Simulation summary

With DFT-HSE06, we obtain for CaCdSi (#216) (on the lattice of CaMgSi) a calculated band gap of 1.02 eV.